DFT results

* O vacancy near the interface of SiO2 on Si0.75Ge0.25(001) strained to Si, 5.7 Å into the amorphous SiO2 from interface 1, total charge 0, reaction: Si-Si + NH3 → Si-NH2 + H-Si: RPBE (remark: one path at one site in one model; an end point may not be fully relaxed; may include a change elsewhere in the stack; not checked against measurements) E_IS relative to neutral site + NH3(g) 0.21 eV, apparent activation energy relative to the separated neutral site and gas-phase NH3 2.04 eV, relative energy of the final state (zero: separated neutral site and NH3 gas molecule) -0.01 eV